First-principles data

PBEsol run on CdMg₄S₅ [No. 156] finished: hole conductivity effective mass (directional harmonic mean) = 0.636 m₀
PBEsol run on PbZnSeTe [No. 156] finished: calculated lowest direct band-gap energy E_dir = 1.397 eV
PBE run on VO2 [Pmc21], +4.5% biaxial strain in the (001) plane, other dimensions held (remark: not the ground state; doubtful: the gap is so narrow that the bands may be crossed or inverted) finished: calculated lowest direct band-gap energy E_dir = 0.150 eV
PET-OMat-S (machine-learned potential) run on TaNbC₂ [No. 123] finished: arithmetic mean of the Voigt and Reuss shear moduli = 166.8 GPa, E_VRH = 422.1 GPa, C11 = 511.3 GPa, C12 = 247.2 GPa, C13 = 141.9 GPa, C33 = 617.6 GPa
PBE run on MoNbN₂ [No. 156] finished: calculated E_gap = 0.0 eV
PBEsol run on In2GaAlP4 [Cm], -2% biaxial strain in the (001) plane (remark: without LO-TO splitting) finished: highest-frequency Γ mode without LO–TO splitting = 442 1/cm
PET-OMAD-S (machine-learned potential) run on Cd₃HgZn₂Se₆ [No. 8] finished: heat of formation = -0.5 eV/atom
r2SCAN run on Cd₃ZnI₈, sheet finished: electron affinity χ = 3.6 eV
HSE06@PBE run on Al₄TeSe₂S [No. 156] finished: calculated lowest direct band-gap energy E_dir = 1.733 eV
r2SCAN run on Zr₃TiO₆Se₂ [No. 6], pressurized to 6 GPa finished: a = 5.730 Å, b lattice parameter = 3.485 Å, c lattice constant = 8.621 Å, mass per unit volume = 5.555 g/cm3, mean nearest-neighbour (NN) spacing = 2.094 Å, d_min(Ti–first shell) = 1.893 Å
PBE run on Cr₄Zr₄Si₇ [No. 139] finished: net spin moment = 0.0 μB/atom
PBEsol run on Sb2Se3, sheet, +2% biaxial strain in its plane finished: electron affinity χ = 4.6 eV